We ran r2SCAN+rVV10 on cubic CdTe(110) covered by rhombohedral PdCoO2(01-12), fit 2 and found that its shortest distance across is 2.31 Å and its interface dipole is 0.777 eV.
When cubic MgAl2O4(110) covered by tetragonal CuAl2(101) is calculated with r2SCAN+rVV10 (remark: this method failed a lab check: work of separation), the work of separation is 1.25 J/m².
When monolayer SnSe2 on Sb(0001) is calculated with r2SCAN+rVV10 with HSE06 band edges (remark: this method failed a lab check: a barrier's change between two contacts, against spectra), the electron barrier is 0.137 eV and the hole barrier is 1.30 eV.
We ran r2SCAN+rVV10 with HSE06 band edges on MoSi2N4 monolayer contacted by graphite (remark: this method failed a lab check: a barrier's change between two contacts, against spectra) and found that its electron barrier is 0.953 eV and its hole barrier is 1.42 eV.
When I-42d MgGeP2(001) on P63/mmc K3P(10-11), fit 2 is calculated with r2SCAN+rVV10 with HSE06 band edges, the valence offset (film less substrate) is -0.356 eV and the conduction offset (film less substrate) is 0.857 eV.
We ran r2SCAN+rVV10 with HSE06 band edges on a monoclinic NbSb2(20-1)/tetragonal BaMoO4(101) stack (remark: this method failed a lab check: a barrier's change between two metals on one substrate) and found that its electron barrier is 2.91 eV and its hole barrier is 2.61 eV.
When rhombohedral GeSb2Te4(0001) covered by rhombohedral TlBiS2(0001) is calculated with r2SCAN+rVV10, the work of separation is 0.268 J/m², the shortest distance across is 3.48 Å and the interface dipole is -0.117 eV.
When orthorhombic La3TaO7(001) covered by cubic Co2MnSi(110) is calculated with r2SCAN+rVV10, the shortest distance across is 1.76 Å and the interface dipole is 1.38 eV.
We ran r2SCAN+rVV10 with HSE06 band edges on Sb(0001) on CeO2(110) (fluorite structure) and found that its electron barrier is 1.77 eV.
When P63/mcm Hf5Al3N(10-10) on Cmce P(010) is calculated with r2SCAN+rVV10 with HSE06 band edges (remark: this method failed a lab check: a barrier's change between two metals on one substrate), the electron barrier is 0.257 eV and the hole barrier is 0.136 eV.
When P-3m1 CaCd2As2(0001) on Fm-3m PbSe(111) is calculated with r2SCAN+rVV10, the work of separation is 0.662 J/m², the shortest distance across is 2.81 Å and the interface dipole is 0.387 eV.
We ran r2SCAN+rVV10 on cubic ZnSe2(100) covered by L10 NbIr(110) and found that its shortest distance across is 2.46 Å and its interface dipole is -0.515 eV.